Computed values

| Crystal | Symmetry | experiment | Method | Bulk modulus B [GPa] |
|---|---|---|---|---|
| Y4SiSe3 | R-3m | - | DFT (PBEsol) | 78 |
| NaScTi₂O₆ | R3̄ | - | r2SCAN meta-GGA | 73 |
| LiRu₉Pd₂ | P6̄m2 | - | r2SCAN meta-GGA | 235 |
| V₆MnFe₃ | R3̄m | - | r2SCAN meta-GGA | 132 |
| BP | P63mc | BP (diamond-like, F-43m): bulk modulus = 174 GPa | r2SCAN+rVV10 | 172 |
| ScMg₉N₂ | R3m | - | DFT (PBEsol) | 54 |
| TiTaB2 | P21/m | - | r2SCAN meta-GGA | 257 |
| LiAlSiS₄ | I4̄ | - | r2SCAN+rVV10 | 39 |